DFT results

Ca3NiCu2Al6 (No. 166) | r2SCAN meta-GGA | compression modulus: 79 GPa
CrCoRuSi (No. 216) | r2SCAN meta-GGA | compression modulus: 250 GPa
Ru2ZnB (No. 63) | r2SCAN meta-GGA | compression modulus: 241 GPa
CaIn2SnTe4 (No. 10) | r²SCAN+rVV10 | compression modulus: 45 GPa
LaAgAu4 (No. 216) | r2SCAN meta-GGA | compression modulus: 115 GPa
ScCoGa5 (No. 123) | r2SCAN meta-GGA | compression modulus: 105 GPa
parawollastonite (CaSiO3) | r2SCAN meta-GGA | compression modulus: 103 GPa; vs measured: CaSiO3 (perovskite, Pm-3m): bulk modulus = 232 GPa (X-ray diffraction compression)
Y3CuAu3 (No. 44) | r2SCAN meta-GGA | compression modulus: 89 GPa
NiIr4Ga5 (P4/mmm) | r2SCAN meta-GGA | compression modulus: 229 GPa
KMg4Mn6O15 (No. 229) | r²SCAN+U | compression modulus: 126 GPa
SrGa2Al3 (C2/m) | r2SCAN meta-GGA | compression modulus: 59 GPa
Y2Rh9B6 (P6/mmm) | r2SCAN meta-GGA | compression modulus: 220 GPa
AlCrMoO6 (P42nm) | r²SCAN+U | compression modulus: 229 GPa
HfTi2Zn3 (No. 164) | r2SCAN meta-GGA | compression modulus: 124 GPa
DyCoSi2 (Cmcm) | r2SCAN meta-GGA | compression modulus: 135 GPa
Mg2NiWO6 (No. 14) | r²SCAN+U | compression modulus: 167 GPa